First-principles data

When ReMo2S3Se2Te (Cm) is calculated with optB88-vdW (remark: doubtful: it includes the strain energy of another functional's geometry), the enthalpy of mixing ΔH_mix from the Cm end members Mo3S3Se2Te and Re3S3Se2Te is 25.55 meV atom⁻¹.